NH2 adsorbed on α-cristobalite SiO2(101) with 4.9 Cl per nm² (coverage 0.61 per nm², intact) was studied in rev-vdW-DF2//r2SCAN+rVV10 (remark: not checked against measurements; at best metastable, as a reacted form is lower in r2SCAN+rVV10), where its adsorption energy (negative if bound) equals -0.44 eV.